- AgZn2Ga (space group R3m), applied [1-100]–[11-20] shear of +2.25%: HSE06 electronic density of states near the Fermi level (within about 0.2 eV) 0.270 states/eV per atom, Fermi velocity averaged over the Fermi surface 10.22 10⁵ m/s, E(ε) − E(0) 0.659 meV atom⁻¹, tangential stress 0.434 GPa
- In8SnPb (space group C2/m): vdW-DF electronic density of states near the Fermi level (within about 0.2 eV) 0.437 states/eV per atom
- CuNi2Co3 (space group P4/mmm), at the lattice parameters of PtNi2Co3: PBEsol+SOC electronic density of states near the Fermi level (within about 0.2 eV) 1.339 states/eV per atom, maximum local spin moment 1.761 μB, maximum magnitude of the site-projected orbital moment 0.107 μB
- SnHf3CGe3 (space group P3m1), at the lattice parameters of SnPb3CGe3: WC electronic density of states near the Fermi level (within about 0.2 eV) 0.280 states/eV per atom
- TaPt4 (space group I4/m): PBEsol electronic density of states near the Fermi level (within about 0.2 eV) 1.025 states/eV per atom, G_Hill 106.1 GPa, VRH Young's modulus 283.4 GPa, elastic stiffness c11 410.8 GPa, elastic stiffness c12 210.6 GPa, elastic stiffness c13 237.4 GPa
- RuPt (space group P4/nmm): LDA electronic density of states near the Fermi level (within about 0.2 eV) 0.828 states/eV per atom, Fermi velocity averaged over the Fermi surface 5.518 10⁵ m/s
- TiIrPdCu (space group F-43m): r²SCAN+SOC electronic density of states near the Fermi level (within about 0.2 eV) 0.306 states/eV per atom, Fermi velocity averaged over the Fermi surface 3.825 10⁵ m/s
- Si5C2Ge3 (space group R3m), under an applied pressure of 8 GPa: HSE12s electronic density of states near the Fermi level (within about 0.2 eV) 0.111 states/eV per atom
- YTiNb2Ge2 (space group P4mm): optB86b-vdW electronic density of states near the Fermi level (within about 0.2 eV) 0.842 states/eV per atom
- BaAu2Ga2 (space group I4/mmm): vdW-DF-C09 electronic density of states near the Fermi level (within about 0.2 eV) 0.572 states/eV per atom
- ScGe (space group Cmcm): PBEsol electronic density of states near the Fermi level (within about 0.2 eV) 0.502 states/eV per atom, Fermi velocity averaged over the Fermi surface 4.491 10⁵ m/s
- Lu2SbO2 (space group I4/mmm), at the lattice parameters of La2SbO2: OFR2 electronic density of states near the Fermi level (within about 0.2 eV) 0.149 states/eV per atom